the copper ruthenium fluoride Cu3RuF7 (space group Cm, #8) was studied in r2SCAN (remark: doubtful: it includes the strain energy of another functional's geometry), where its formation energy equals -1.56 eV/atom.
HgGdAsO (space group P4/nmm, #129) was studied in MACE-MPA-0 (machine-learned potential), where its formation energy equals -1.60 eV/atom.